Calculated properties

A neutral Al vacancy defect (Vac_Al) in hexagonal AlZr4N3 in P63/mmc (Al-rich) was studied in DFT-r2SCAN, where its defect formation energy equals 2.94 eV.